DFT results

CaMg₃Se₄ (Cm, No. 8), uniaxial strain ∥ [010]: -3.6%, transverse dimensions constant by vdW-DF-cx -> strain energy per atom 7.291 meV per atom, uniaxial normal stress (compression negative) -2.289 GPa
EuOH (R3̄m, No. 166), (0001)-plane biaxial strain: -4.5%, cell clamped out of plane by PET-OMat-S (machine-learned potential) -> strain energy per atom 42.86 meV per atom, average in-plane stress (tensile positive) -11.99 GPa
zinc-blende BeSe (F-43m), +2.4% biaxial strain in the (111) plane by AM05 -> strain energy per atom 10.79 meV per atom, average in-plane stress (tensile positive) 4.068 GPa
Ga₂SiSe (I4̄2d, No. 122), (100) in-plane biaxial strain of +1% by PBEsol+D3 -> strain energy per atom 1.277 meV per atom, average in-plane stress (tensile positive) 0.867 GPa
Al₄PAs₃ (P4̄m2, No. 115), (001) in-plane biaxial strain of +3% by r2SCAN -> strain energy per atom 14.67 meV per atom, average in-plane stress (tensile positive) 3.419 GPa
LaBi₂O₄Br (P4/mmm, No. 123), +1.6% axial strain in the [100] direction by PET-OMAD-S (machine-learned potential) -> strain energy per atom 2.134 meV per atom, uniaxial normal stress (compression negative) 2.062 GPa
BNbO4 (F-43m), +2% biaxial strain in the (001) plane, other dimensions held by r2SCAN -> strain energy per atom 12.79 meV per atom, average in-plane stress (tensile positive) 5.402 GPa
HfZrO₄ (P4̄m2, No. 115), [001], [110] shear strain component = +1.5% by PBEsol -> strain energy per atom 0.239 meV per atom, shear stress τ 0.447 GPa
ZrTiTe₄ (P2/m, No. 10), [010], [100] shear strain component = +3.6% by vdW-DF3-opt1 -> strain energy per atom 2.415 meV per atom, shear stress τ 0.767 GPa
MgCaO₂ (R3̄m, No. 166), (0001)-plane biaxial strain: -2.4%, cell clamped out of plane by LDA -> strain energy per atom 14.32 meV per atom, average in-plane stress (tensile positive) -9.028 GPa
Zn2STe (P3m1), +2% uniaxial strain along [11-20] by MACE-MPA-0 (machine-learned potential) -> strain energy per atom 1.561 meV per atom, uniaxial normal stress (compression negative) 1.000 GPa
wurtzite ZnTe (P6₃mc, No. 186), (0001) in-plane biaxial strain of +1.2% by PBEsol -> strain energy per atom 1.963 meV per atom, average in-plane stress (tensile positive) 1.236 GPa
CuAu-ordered InGaP2 (P-4m2), +1% uniaxial strain along [001], other dimensions held by rVV10 -> strain energy per atom 0.699 meV per atom, uniaxial normal stress (compression negative) 1.008 GPa
half-Heusler TiCoSb (F-43m), +0.8% biaxial strain in the (001) plane by PET-OMAD-S (machine-learned potential) -> strain energy per atom 1.887 meV per atom, average in-plane stress (tensile positive) 2.295 GPa
delafossite YCuO₂ (R3̄m, No. 166), -2% axial strain in the [112̄0] direction by PBEsol -> strain energy per atom 2.870 meV per atom, uniaxial normal stress (compression negative) -3.065 GPa
CaAl₂O₄ (P2₁/m, No. 11), uniaxial strain ∥ [100]: +2.4%, transverse dimensions constant by r2SCAN-L -> strain energy per atom 7.004 meV per atom, uniaxial normal stress (compression negative) 9.603 GPa